Calculated properties

When CeMgSc4Nb6O24 [P-1] is calculated with HSE06, the theoretical band gap is 3.71 eV.